Simulation summary

UGeTe (space group P4/nmm, tetragonal) by r2SCAN (remark: the magnetic order is undecided) => maximum on-site magnetic moment 2.20 μB, magnetisation μ<sub>0M</sub> 0.34 T, Fermi-level spin polarization magnitude 76 %, energy by which FM order is favored over the best competing order 0.0 meV per magnetic atom [experiment: UGeTe (UGeTe type, I4/mmm): ordered moment 1.5 μB (for U)]
Nb<sub>2</sub>FeCoB<sub>2</sub> (space group Pmc2<sub>1</sub>, orthorhombic) by r2SCAN => maximum on-site magnetic moment 2.17 μB, magnetisation μ<sub>0M</sub> 0.52 T, Fermi-level spin polarization magnitude 65 %, energy by which FM order is favored over the best competing order 0.0 meV per magnetic atom